Calculated properties

r2SCAN+rVV10 gives the potassium nickel telluride K₂NiTe₂ in Immm a B_0 of 28 GPa.